First-principles data

At the r2SCAN+rVV10 level, ScSbS3 in P2_1/m, #11 shows an area-normalized exfoliation energy of 16.2 meV Å⁻², an exfoliation energy of 41 meV per atom and an exfoliation energy E_exf referenced to a more stable stacking sequence of 16.4 meV Å⁻².
According to r²SCAN, the (110) face of C15 LuAl2 (outermost layer half a plane of Al, subsurface LuAl) has a workfunction of 4.06 eV.
At the r²SCAN level, a random mixed crystal of Al2.5Rh1.5C3 in R-3m, #166 (remark: The cell didn't keep the structure that is given, since its atoms moved up to 0.9 Å from their sites, so its values are those of a distorted form; Its Rh was calculated without spin, though such an ion may have a moment. In our three tests the state with spin was the lower, so these values may be a wrong state's) shows an alloy formation energy relative to the end members of 209.9 meV per atom, a symmetric Margules parameter W of 1.567 eV per shared site, a ρ of 5.21 g/cc and a deviation from Vegard's law, (V − V_Vegard)/V_Vegard of 0.5 %.
According to r2SCAN with HSE06 band edges, Ti vacancy in Ti2Pd2AlSb in I-42d (remark: further charges may be stable) has an E(0/1−) - E_VBM of 0.40 eV, an E_CBM - E(0/1−) of 0.46 eV, an E(1−/2−) - E_VBM of 0.55 eV, an E_CBM - E(1−/2−) of 0.31 eV, an E(2−/3−) - E_VBM of 0.59 eV and an E_CBM - E(2−/3−) of 0.27 eV.
According to r²SCAN, the (013) face of BaMgInAl2 in Imm2, #44 (outermost layer Al, subsurface In and, on the other side, outermost layer Mg, subsurface Al) has a mean specific surface energy of 0.77 J m⁻² and an isotropic part of the mean tensile surface stress of 0.5 N/m.
According to r2SCAN+rVV10, K7O2I3 in Cmmm, #65 has a nearest-neighbour bond length d(K–O) of 2.52 Å and a nearest-neighbour bond length d(K–I) of 3.60 Å.
According to r2SCAN with HSE06 band edges, a Si vacancy (V_Si) in kesterite Ag2ZnSiSe4 (at the allowed chemical potentials that minimize its formation energy) (remark: further charges may be stable) has a defect formation energy ΔHD,q (q = +2, EF = EV) of 0.98 eV, a defect formation energy ΔHD,q (q = +1, EF = EV) of 1.54 eV, a defect formation energy ΔHD,q (q = 0, EF = EV) of 2.18 eV, a defect formation energy ΔHD,q (q = -1, EF = EV) of 3.39 eV, a defect formation energy ΔHD,q (q = -2, EF = EV) of 4.73 eV and a defect formation energy ΔHD,q (q = -3, EF = EV) of 6.41 eV.
At the r2SCAN+rVV10 level, the (100) face of K2AuBi in Cmcm, #63 (outermost layer K, subsurface AuBi) shows an offset of the empty surface band minimum below the bulk CBM of 0.23 eV and an isotropic surface stress f (tensile positive) of 0.4 N/m.
At the r2SCAN with HSE06 band edges level, Er replacing Zn (Er_Zn) in Mg2ZnSe2S in Cmc2_1, #36 (remark: further charges may be stable) shows an emission linewidth at room temperature for hole capture by the 0 charge state of 0.50 eV.
At the r2SCAN+U level, a random mixed crystal of Ni0.75Cr0.25O in Fm-3m, #225 (remark: The cell didn't keep the structure that is given, since it was strained by 4%, so its values are those of a distorted form) shows an enthalpy of formation of -1.32 eV/atom.
According to PBE0, N on O's site next to a vacancy of Ga in InGaZnO4 in P2/m (an ordered alloy) (remark: the host may rearrange around N_O–v_Ga(0)) has an E(0/3−) - E_VBM of 3.22 eV.
According to r2SCAN+rVV10, the (001) face of β-TeO2 in Pbca, #61 (outermost layer O, subsurface Te) has an E_cleav of 29.4 meV Å⁻² and an isotropic surface stress f (tensile positive) of 0.3 N/m.